Simulation summary

With mBEEF, we obtain for HfNiSi2 (space group P21/m) a density of states within about 0.4 eV of the Fermi energy of 0.230 states/eV per atom.
Calculations on an atomically thin sheet of SbAt$_3$ (space group R-3) (2-layer) with HSE06+D3(BJ) yield a calculated energy band gap of 2.06 eV.
Calculations on the (010) surface plane of Pt$_2$KCsO$_4$ (space group Amm2) (slab thickness = 7.6 Å) with r2SCAN meta-GGA yield a mean nearest-neighbor separation of 2.165 Å, a film thickness measured between the outermost atomic centers of 5.112 Å and a minimum atomic pair distance r$_{min}$ of 1.952 Å.
With r2SCAN meta-GGA, we obtain for a thin film exposing the (100) face of ordered Ca$_3$Ga$_{0.5}$Al$_{0.5}$ (film thickness ca. 13 Å, Miller indices {110} referred to the underlying tetragonal lattice) a density of states within about 0.2 eV of the Fermi energy of 0.749 states/eV per atom.